Calculated properties

r2SCAN meta-GGA run on adsorbed Rh atom on the Si termination of B20 RhSi(111), ideal cut, lowest-energy termination (remark: not checked against measurements; uses lower magnetic states in which it wasn't relaxed; this ideal face wouldn't be stable in equilibrium) finished: ΔEf^eff vs. stoichiometric bulk at 300 °C = 0.04 eV
ωB97M-V//ωB97X-D3(BJ) run on gaseous Ru(OH)3⁻, singlet, anion of: trihydroxoruthenium (remark: a ground state's spin is unsure) finished: S–T gap E_triplet − E_singlet (without ZPVE) = 0.01 eV, electronic spin-state splitting (quintet minus singlet) = 0.25 eV
HSE06 on r²SCAN geometries run on InGaZnO4 (amorphous, low density, 5.24 g/cm³), Ga atom (bonded to 4 O; 3.74 Å from the defect) at interstitial H (charge +1; as a hydroxyl; nearest metals In at 2.6 Å, In at 2.6 Å, In at 2.9 Å, Ga at 3.1 Å and In at 3.1 Å) (remark: such values missed their lab check; a learned potential made the glass) finished: ⁷¹Ga quadrupole coupling C_Q (eQV_zz/h) = -19.5 MHz
ωB97M-V//r²SCAN+rVV10 run on SiO2(101) (α-cristobalite) with a trimethylsilyl (TMS) coverage of 2.4 nm⁻², bound through O, and an OH coverage of 2.4 nm⁻², etch step (*O)Si(CH3)3 + COF2(g) → (*O)SiF(CH3)2 + CH3(COF)(g) (COF2 replacing CH3), 1.63 nm² cell (remark: not checked against measurements; a better way to the gas may need less) finished: desorption energy of the volatile product = 0.63 eV
PBEsol on r²SCAN+rVV10 geometries run on metal-ferroelectric-metal stack of (111)-oriented Pca2_1 Hf0.5Zr0.5O2 and Cr(111) electrodes at zero bias, 6 cation planes thick, ordered alloy, bcc Cr strained to fit the film, abrupt single-domain model, polarization counted from cubic fluorite (remark: the same calculation in HSE06 missed its lab check; the electrode is strained by up to 6.0%; sensitive to spin) finished: electron Schottky barrier height with polarization pointing away from the interface = 0.90 eV, EC − EF at the interface that the polarisation points towards = 1.26 eV, φBp at the interface where P points from the electrode into the film = 3.14 eV, depth of the valence-band maximum below the electrode Fermi level (P toward the interface) = 2.78 eV
PBEsol on r²SCAN+rVV10 geometries run on oxygen vacancy located in the (10-10) 180° domain wall of wurtzite-structure ZnO, the zigzag inversion boundary IDB*, charge +2, one defect per 201 Å² of wall, wall moving held flat (remark: not checked against measurements) finished: energy barrier for moving the defect-free domain wall over the same wall area = 2.845 eV
rev-vdW-DF2//r²SCAN+rVV10 run on Si(111) with each surface Si atom capped by one hydrogen atom, reaction Si-H* + SiH3(NiPr2) → Si-SiH3* + HNiPr2 (ligand exchange on a hydrogen-ended surface), 1.15 nm² cell (remark: not checked against measurements) finished: E(pre-reaction complex) − E(surface) − E(gas-phase reactant) = -0.44 eV, overall reaction energy ΔE (isolated reactants → isolated products) = -0.08 eV, pre-desorption reaction energy E_rxn (vs. separated reactants) = -0.38 eV, E_des of the gas-phase product = 0.30 eV
r²SCAN+rVV10//PBE0-D3(BJ) run on gas-phase reaction Al(acac)(CH3)2 → Al(acac)(CH3) + CH3, acac: acetylacetonate (remark: not checked against measurements) finished: ΔHr(T = 298 K) = 307.6 kJ/mol
CCSD(T)//ωB97X-D3(BJ) run on gas-phase dissociation CF2=CFCH=CH2 → CH2CCFCF2 + H, parent molecule: 1,1,2-trifluoro-1,3-butadiene (remark: not checked against measurements) finished: BDE at 0 K = 4.55 eV
r²SCAN+rVV10 run on bare amorphous HfO2, ligand transfer O* + TiF4 → O-TiF3* + F*, which hands F to a top Hf atom (originally bonded to 5 O), 1.19 nm² cell (remark: not checked against measurements; one patch of a glass that a learned potential made) finished: reaction energy referenced to the separated reactants = -2.43 eV, energy change of reaction from isolated reactants to product, best site found = -3.62 eV
CCSD(T)//ωB97X-D3(BJ) run on fragmentation of an isolated Ir(CO)(NO) molecule into Ir(CO)⁻ and NO upon electron attachment (remark: not checked against measurements; some of this molecule's thresholds have a large triples correction) finished: minimum energy thermochemically required for the reaction at 0 K = 1.17 eV
r²SCAN+rVV10 run on amorphous Al2O3 with 7.2 OH per nm², reaction O-H* + MoO2Cl2 → O-MoO2Cl* + HCl at a full inhibitor layer of acetylacetone (enol) (bound by Hacac + OH* → C5H7O2* + H2O; 3.6 per nm²), 1.11 nm² cell (remark: one patch of a glass that a learned potential made; the slab has a lower form) finished: d(H–Cl) of the reacting pair at the TS = 1.45 Å, d(Mo–O) of the reacting pair at the TS = 1.92 Å, d(O–H) of the reacting pair at the TS = 1.35 Å, d(Mo–Cl) of the reacting pair at the TS = 3.08 Å
LAK on r²SCAN geometries run on amorphous InGaZnO_x (In/Ga/Zn molar ratio 3/1/1), Ga atom (neighbours O at 1.80, 1.84, 1.88 and 1.88 Å; nearest metal Zn at 2.83 Å; 2.07 Å from the defect) at an O vacancy (charge +2; the missing O was bonded to 3 In and 1 Ga; nearest metals Ga at 2.1 Å, In at 2.5 Å, In at 2.5 Å, In at 2.7 Å and In at 3.3 Å) (remark: such values missed their lab check; a learned potential made the glass) finished: ⁷¹Ga quadrupole coupling C_Q (eQV_zz/h) = 32.8 MHz, electric-field-gradient (EFG) asymmetry η = 0.30
r2SCAN meta-GGA run on 3C-SiC [F-43m], Cr_Si center finished: Q_Bader(Cr), q = +2 = 1.51 e, Q_Bader(Cr), q = +1 = 1.48 e, Q_Bader(Cr), q = 0 = 1.43 e
r²SCAN+rVV10 run on cluster of 3 Ni atoms on TiN(111) where the next N layer is replaced in full by NH, unreacted with the surface (remark: this method missed its lab check; an idealized termination) finished: energy of the heaped or upright form less the flat-lying form = 1.58 eV
PBE0-D3(BJ)//ωB97X-D3(BJ) run on the gas-phase dissociative ionization e⁻ + BFI2 → BI2⁺ + F + 2 e⁻ (remark: not checked against measurements) finished: minimum energy thermochemically required for the reaction at 0 K = 13.61 eV